When a ferroelectric o-phase (Pca21) Hf0.5Zr0.5O2 (001) layer between two grounded Ti-terminated TiN (111) contacts (8 cation planes thick, ordered alloy, rock-salt TiN strained to fit the film, abrupt single-domain model, polarization counted from cubic fluorite, with 1/6 O added for each outermost cation at its top interface, at the top electrode) is calculated with r2SCAN+rVV10 (remark: this method missed its lab check; sensitive to spin; includes any change in the interface's bonding), the Φ_n(P away from electrode) − Φ_n(P toward electrode) is -0.05 eV, the n-type Schottky barrier shift for P away from the electrode relative to P toward it, rescaled to a thick ferroelectric layer is -0.05 eV and the λ_eff of the electrode/film interface is -0.004 Å. We ran PBEsol with a finer k-mesh on r2SCAN+rVV10 geometries on a shorted capacitor of wurtzite GaN (0001) between Si-ended NiSi2(111) electrodes (8 cation planes thick, fluorite-type NiSi2 strained to fit the film, abrupt single-domain model) (remark: the same calculation in r2SCAN+rVV10 missed its lab check; carriers spilled into the film in r2SCAN+rVV10, so barriers and fields reflect a pinned band edge, not the interface; includes any change in the interface's bonding) and found that its Φ_n(P away from electrode) − Φ_n(P toward electrode) is -0.97 eV. When a ferroelectric o-phase (Pca21) HfO2 (111) layer between two grounded Mo-terminated MoN (0001) contacts (single-domain film of 6 cation layers, sharp interfaces, MoN (NiAs structure) strained to the film lattice, P relative to cubic fluorite) is calculated with LDA on r2SCAN+rVV10 geometries (remark: the same calculation in r2SCAN+rVV10 missed its lab check; the electrode is strained by up to 5.9%; includes any change in the interface's bonding), the Φ_n(P away from electrode) − Φ_n(P toward electrode) is 0.10 eV. When the short-circuited NbN(111)/wz-GaN(0001)/NbN(111) heterostructure with each electrode terminated by its N plane (single-domain slab with 8 cation planes, NbN in the NaCl structure strained to fit it, atomically abrupt interfaces) is calculated with PBEsol on r2SCAN+rVV10 geometries (remark: the same calculation in r2SCAN+rVV10 missed its lab check; includes any change in the interface's bonding), the Φ_n(P away from electrode) − Φ_n(P toward electrode) is 0.35 eV. When a RuAl(110)/FE-HfO2(001) (Pca2_1)/RuAl(110) junction at zero bias (short circuit) (single-domain film of 8 cation layers, sharp interfaces, RuAl (CsCl structure) strained to the film lattice, P relative to cubic fluorite) is calculated with LDA on r2SCAN+rVV10 geometries (remark: the same calculation in r2SCAN+rVV10 missed its lab check; includes any change in the interface's bonding), the Φ_n(P away from electrode) − Φ_n(P toward electrode) is -0.42 eV. When a P4mm BaTiO3(001) ferroelectric capacitor with SrO-terminated SrRuO3(001) top and bottom electrodes in short circuit (TiO2-terminated film of 25 cation planes, cubic perovskite SrRuO3 electrodes coherently strained to the film, sharp interfaces, monodomain) is calculated with PBEsol on r2SCAN+rVV10 geometries (remark: the same calculation in r2SCAN+rVV10 missed its lab check; a band edge is near the Fermi level in r2SCAN+rVV10, so carriers may spill into the film; includes any change in the interface's bonding), the Φ_n(P away from electrode) − Φ_n(P toward electrode) is 0.81 eV. We ran TASK on r2SCAN+rVV10 geometries on a shorted capacitor of tetragonal (P4mm) PbTiO3 (001) between Pt(001) electrodes (17 cation planes thick, ending in PbO, fcc Pt strained to fit the film, single domain, with Ba in place of all the outermost cations at its top interface, at the bottom electrode) (remark: the same calculation in r2SCAN+rVV10 missed its lab check; carriers spilled into the film in r2SCAN+rVV10, so barriers and fields reflect a pinned band edge, not the interface; an interface reacted; includes any change in the interface's bonding) and found that its Φ_n(P away from electrode) − Φ_n(P toward electrode) is 0.29 eV. We ran PBEsol on r2SCAN+rVV10 geometries on a shorted metal-ferroelectric-metal structure of Pca2_1 Hf0.5Zr0.5O2(001) with Mo(110) as top and bottom electrodes (8 cation planes thick, ordered alloy, bcc Mo strained to fit the film, abrupt single-domain model, polarization counted from cubic fluorite, with Ti in place of all the outermost cations at its top interface, at the bottom electrode) (remark: the same calculation in r2SCAN+rVV10 missed its lab check; includes any change in the interface's bonding) and found that its Φ_n(P away from electrode) − Φ_n(P toward electrode) is 0.23 eV. When a shorted metal-ferroelectric-metal structure of Pca2_1 Hf0.5Zr0.5O2(111) with Ru(0001) as top and bottom electrodes (6 cation planes thick, ordered alloy, hcp Ru strained to fit the film, abrupt single-domain model, polarization counted from cubic fluorite, with 1/2 O removed for each outermost cation at its top interface, at the bottom electrode) is calculated with LDA on r2SCAN+rVV10 geometries (remark: the same calculation in r2SCAN+rVV10 missed its lab check; includes any change in the interface's bonding), the Φ_n(P away from electrode) − Φ_n(P toward electrode) is -0.22 eV. We ran r2SCAN+rVV10 on a shorted capacitor of wurtzite AlN (0001) between Pd(110) electrodes (8 cation planes thick, fcc Pd strained to fit the film, abrupt single-domain model) (remark: this method missed its lab check; includes any change in the interface's bonding) and found that its Φ_n(P away from electrode) − Φ_n(P toward electrode) is 0.86 eV, its n-type Schottky barrier shift for P away from the electrode relative to P toward it, rescaled to a thick ferroelectric layer is 0.89 eV and its λ_eff of the electrode/film interface is 0.029 Å. When a wurtzite Al0.67Sc0.33N(0001) film sandwiched between two Pt(111) electrodes under short-circuit boundary conditions (8 cation planes thick, ordered alloy with zigzag chains of the rarer cation, fcc Pt strained to fit the film, abrupt single-domain model, with 2/3 N added for each outermost cation at its top interface, at the top electrode) is calculated with PBEsol on r2SCAN+rVV10 geometries (remark: the same calculation in r2SCAN+rVV10 missed its lab check; an electrode reconstructed; includes any change in the interface's bonding), the Φ_n(P away from electrode) − Φ_n(P toward electrode) is 0.10 eV. We ran spin-polarized r2SCAN+rVV10 on geometries relaxed without spin on a tetragonal BaTiO3(001) thin film (space group P4mm) with chromium (001) top and bottom electrodes shorted together (single-domain TiO2-terminated slab, 17 cation layers thick, bcc Cr constrained to the slab's in-plane lattice, abrupt contacts) (remark: the same calculation in r2SCAN+rVV10 missed its lab check; sensitive to spin; carriers spilled into the film in r2SCAN+rVV10, so barriers and fields reflect a pinned band edge, not the interface; includes any change in the interface's bonding) and found that its Φ_n(P away from electrode) − Φ_n(P toward electrode) is 0.18 eV. We ran TASK on r2SCAN+rVV10 geometries on a shorted metal-ferroelectric-metal structure of Pca2_1 Hf0.5Zr0.5O2(001) with W(110) as top and bottom electrodes (8 cation layers thick, ordered alloy, bcc W strained to match the film, abrupt interfaces, single domain, polarization referenced to cubic fluorite) (remark: the same calculation in r2SCAN+rVV10 missed its lab check; includes any change in the interface's bonding) and found that its Φ_n(P away from electrode) − Φ_n(P toward electrode) is -0.31 eV. We ran LDA on r2SCAN+rVV10 geometries on a capacitor stack at 0 V (film: wurtzite GaN (0001), both electrodes: Ti (0001)) (8 cation planes thick, hcp Ti strained to fit the film, single domain) (remark: the same calculation in r2SCAN+rVV10 missed its lab check; an electrode reconstructed; an interface reacted; carriers spilled into the film in r2SCAN+rVV10, so barriers and fields reflect a pinned band edge, not the interface; includes any change in the interface's bonding) and found that its Φ_n(P away from electrode) − Φ_n(P toward electrode) is -1.17 eV. When the short-circuited RuO2(101)/wz-AlN(0001)/RuO2(101) heterostructure with each electrode terminated by its O plane (thickness: 8 cation planes, electrodes: RuO2 (rutile) strained to the film, domain state: single) is calculated with RPBE on r2SCAN+rVV10 geometries (remark: the same calculation in r2SCAN+rVV10 missed its lab check; an electrode reconstructed; an interface reacted; includes any change in the interface's bonding), the Φ_n(P away from electrode) − Φ_n(P toward electrode) is 1.25 eV. When a ferroelectric o-phase (Pca21) Hf0.5Zr0.5O2 (001) layer between two grounded Ta-terminated TaN (111) contacts (film thickness 6 cation planes, ordered cation arrangement, misfit strain taken up by rock-salt TaN, sharp interfaces, no domain walls, P measured from cubic fluorite) is calculated with r2SCAN+rVV10 (remark: this method missed its lab check; the film is so thin that its interfaces distort its middle; an electrode reconstructed; includes any change in the interface's bonding), the Φ_n(P away from electrode) − Φ_n(P toward electrode) is -0.59 eV, the n-type Schottky barrier shift for P away from the electrode relative to P toward it, rescaled to a thick ferroelectric layer is -0.49 eV and the λ_eff of the electrode/film interface is -0.040 Å.